Simulation summary

| Crystal | System | Theory | Remark | Charge-state transition level (−1/−2) under the CBM [eV] | Charge-state transition level (−1/−2) referenced to the VBM [eV] |
|---|---|---|---|---|---|
| interstitial O in amorphous InGaZnO4 of low density (4.75 g/cm³) | at a site where it rests at charge 0 as a peroxide ion, with O bonded to Ga at 1.90 Å, In at 2.28 Å, and O bonded to Zn at 2.15 Å, In at 2.25 Å, In at 2.26 Å | DD-PBE0 | a learned potential made the glass; not checked against measurements, and a related check on crystals missed; a single hole may be bound too weakly; one site in one model; includes a lasting rearrangement of the glass | 2.14 | 2.01 |